| compound | space group | theory | result |
|---|---|---|---|
| GaGeO3 | P-31m | PBEsol | calculated lowest direct bandgap 2.37 eV |
| RbLuZnS3 | Cmcm | HSE06 | calculated lowest direct bandgap 3.79 eV |
| YSbSe3 | Pnma | HSE06 | calculated lowest direct bandgap 1.43 eV |
| BiInO4 | Cmmm | HSE06 | calculated lowest direct bandgap 0.78 eV; calculated band-gap energy (incl. SOC) 0.83 eV |